wurtzite aluminum nitride, complex formed by S replacing N and Li replacing Al, charge +1, spin 1, about Cs symmetry, nucleus: Al with 4 N at 1.86 to 1.93 Å, 1.93 Å from the atom with the most spin, mean of 2 alike
functional: PBEsol on HSE06 geometries
remark: the isotropic part lacks core polarization
isotropic ²⁷Al hyperfine coupling a: -8.92 MHz
axial ²⁷Al hyperfine coupling b (A∥ = a + 2b): 0.92 MHz

sapphire (alumina), complex formed by Hf replacing Al and Ge replacing Al, charge +1, spin 1/2, about C3 symmetry, nucleus: Al with 6 O at 1.83 to 1.98 Å, 3.4 Å from the atom with the most spin, mean of 3 alike
functional: PBEsol on HSE06 geometries
remark: this charge is never the stable one; the isotropic part lacks core polarization
isotropic ²⁷Al hyperfine coupling a: 6.50 MHz
axial ²⁷Al hyperfine coupling b (A∥ = a + 2b): 0.72 MHz